DFT results

* amorphous In2O3, O atom (bonded to 4 In; 3.21 Å from the defect) at interstitial H (charge -1; as H on metal; nearest metals In at 1.9 Å, In at 2.0 Å, In at 2.9 Å, In at 3.3 Å and In at 3.4 Å): HSE06 on r2SCAN geometries (remark: such values missed their lab check; a learned potential made the glass; the structure isn't a minimum in HSE06; usually not the lowest form at this charge) quadrupole coupling C_Q of ¹⁷O -2.58 MHz